antifluorite lithium telluride
functional: PW91
effective mass of electrons: 0.36 mₑ